According to r2SCAN meta-GGA, neutral Vac_{In} in In₂AgZr₅ (I4/mcm) (In-rich) has a formation energy of 3.09 eV.
At the r2SCAN meta-GGA level, neutral Vac_{Cu} in CuKSe (P6₃/mmc) (Cu-rich) shows a formation energy of -0.33 eV.
At the r2SCAN meta-GGA level, neutral Vac_{N} in WN (Pm3̄m) (N-rich) shows a formation energy of 3.13 eV.
According to r2SCAN meta-GGA, neutral Vac_{N} in ordered Hf₁.₅Zr₂.₅N (Ibam) (N-rich) has a formation energy of 3.82 eV.
According to r²SCAN+rVV10, neutral Vac_{Se} in ThCdSe₃ (Cmcm) (Se-rich) has a formation energy of 2.87 eV.
According to r2SCAN meta-GGA, a neutral Ga vacancy in PtGaSe (P21/c) (Ga-rich) has a formation energy of 3.33 eV.
At the r²SCAN+rVV10 level, neutral Vac_{Cu} in Sn₂In₃Cu₃Pt₂Zr₅ (C2) (Cu-rich) shows a formation energy of 1.94 eV.
According to r²SCAN+rVV10, a neutral S vacancy in SmSe2S (Cmcm) (S-rich) has a formation energy of 3.15 eV.
According to r2SCAN meta-GGA, neutral Vac_{O} in DyLiO₂ (P2₁/c) (O-rich) has a formation energy of 6.96 eV.
At the r2SCAN meta-GGA level, neutral Vac_{Ni} in Pd₃Ni₃Mo₂W (Pmmm) (Ni-rich) shows a formation energy of 1.94 eV.
According to r2SCAN meta-GGA, neutral Vac_{N} in ReW₂La₂SrN₉ (P1̄) (N-rich) has a formation energy of 1.99 eV.
According to r2SCAN meta-GGA, neutral Vac_{O} in GaSc₃O₆ (R3̄) (O-rich) has a formation energy of 6.14 eV.
At the r²SCAN+rVV10 level, neutral Vac_{Ag} in MgPbAg₂S₄ (I4̄) (Ag-rich) shows a formation energy of 1.18 eV.
According to r2SCAN meta-GGA, a neutral K vacancy in KNaC2 (Pnma) (K-rich) has a formation energy of 3.55 eV.
According to r²SCAN+rVV10, neutral Vac_{Ag} in ZrAgRbTeSe₂ (Cmcm) (Ag-rich) has a formation energy of -0.18 eV.
According to r2SCAN meta-GGA, neutral Vac_{Se} in WFr₃AsSe₃ (Pnma) (Se-rich) has a formation energy of 3.37 eV.
At the r2SCAN meta-GGA level, a neutral Au vacancy in ZrAuIn (F-43m) (Au-rich) shows a formation energy of 3.34 eV.
According to r²SCAN+rVV10, neutral Vac_{Zn} in ZnRbHTe (P2₁/m) (Zn-rich) has a formation energy of 0.57 eV.
According to r²SCAN+U, neutral Vac_{Ni} in Ni₃₀BiLiO₃₂ (P4/mmm) (Ni-rich) has a formation energy of 1.41 eV.
According to r²SCAN+rVV10, neutral Vac_{Cd} in CdBaS₂ (Pnma) (Cd-rich) has a formation energy of 3.14 eV.
At the r2SCAN meta-GGA level, a neutral N vacancy in Li2Mg2Hf3N6 (C2/m) (N-rich) shows a formation energy of 4.35 eV.
At the r²SCAN+U level, neutral Vac_{O} in W₄Mn₂K₃Cs₉O₂₄ (P3̄m1) (O-rich) shows a formation energy of 1.64 eV.
At the r2SCAN meta-GGA level, neutral Vac_{In} in InPtZr (F4̄3m) (In-rich) shows a formation energy of 2.50 eV.
According to r2SCAN meta-GGA, a neutral S vacancy in Y8P3S4 (C2/m) (S-rich) has a formation energy of 4.85 eV.
At the r2SCAN meta-GGA level, neutral Vac_{Ag} in Ta₅BiAg₅LiCs₁₂Te₂₄ (F222) (Ag-rich) shows a formation energy of 1.35 eV.
At the r²SCAN+rVV10 level, a neutral Te vacancy in Sr10Sb2Te7 (I-4m2) (Te-rich) shows a formation energy of 4.52 eV.
According to r2SCAN meta-GGA, neutral Vac_{N} in Sc₅Zn₆N₉ (R3̄m) (N-rich) has a formation energy of 0.45 eV.
According to r2SCAN meta-GGA, neutral Vac_{Cu} in AgCu₂Ti₃ (P4/nmm) (Cu-rich) has a formation energy of 1.18 eV.
According to r2SCAN meta-GGA, a neutral O vacancy in K5Ba3Bi4Hf4O24 (P-43m) (O-rich) has a formation energy of 0.24 eV.
At the r2SCAN meta-GGA level, neutral Vac_{O} in Sn₅O₂₅As₆ (R3̄) (O-rich) shows a formation energy of 1.82 eV.
According to r²SCAN+rVV10, neutral Vac_{Te} in InLi₅Te₃ (P3̄m1) (Te-rich) has a formation energy of 2.69 eV.
According to r2SCAN meta-GGA, a neutral Sn vacancy in Zr3Au4Sn4 (I-42m) (Sn-rich) has a formation energy of 3.52 eV.